First-principles data

r2SCAN meta-GGA gives amorphous In-Ga oxide (In:Ga = 3:1) (defect-free) (remark: such values missed their lab check, which had only other elements; a learned potential made the glass) a mean absolute C_Q(¹¹⁵In), avg. of 8 quenched samples of 204 MHz, a site-averaged absolute QCC (C_Q) of In-115, minimum among 8 quenched structures of 191 MHz, a maximum over 8 quenched structures of the average absolute quadrupolar coupling C_Q for ¹¹⁵In of 219 MHz and a 1σ spread of the average magnitude of the ¹¹⁵In nuclear quadrupole coupling constant (C_Q) over 8 quenched structures of 11 MHz.